DFT results

[DFT (r2SCAN)] Hf6AuSb2 (space group P-62m): electronic density of states at the Fermi level N(E_F) = 0.55 per eV per atom
[DFT (r2SCAN)] HfTi2Ni2Pd2As4 (space group Pm): electronic density of states at the Fermi level N(E_F) = 0.18 per eV per atom
[DFT (r2SCAN)] FeNi₂Zn (space group Pmmm): electronic density of states at the Fermi level N(E_F) = 0.52 per eV per atom
[DFT (r2SCAN)] V₂GaC (space group R3m): electronic density of states at the Fermi level N(E_F) = 0.56 per eV per atom
[r2SCAN+U] Lu₂Fe₂O₇ (space group Fd3̄m): electronic density of states at the Fermi level N(E_F) = 0.18 per eV per atom
[DFT (r2SCAN)] C15 SrPd₂: electronic density of states at the Fermi level N(E_F) = 0.32 per eV per atom
[DFT (r2SCAN)] YMgPd (space group P6̄2m): electronic density of states at the Fermi level N(E_F) = 0.83 per eV per atom
[DFT (r2SCAN)] WNi9Ga2 (space group P4/mmm): electronic density of states at the Fermi level N(E_F) = 0.26 per eV per atom
[DFT (r2SCAN)] CaMnB₄ (space group Pbam): electronic density of states at the Fermi level N(E_F) = 0.14 per eV per atom
[DFT (r2SCAN)] Sc₃FePd₂ (space group P4/mmm): electronic density of states at the Fermi level N(E_F) = 0.75 per eV per atom
[DFT (r2SCAN)] Ti₄InC₂Bi (space group P6̄m2): electronic density of states at the Fermi level N(E_F) = 0.39 per eV per atom
[DFT (r2SCAN)] Ni₂CuZn₅ (space group I4/mmm): electronic density of states at the Fermi level N(E_F) = 0.39 per eV per atom